Calculated properties

Formula & Symmetry & Functional & Remark & Harmonic mean of the directional hole effective masses [m₀] \\
\hline
Ra4Sr2Se3S3 & C2 & DFT-PBEsol & doubtful & 0.507 \\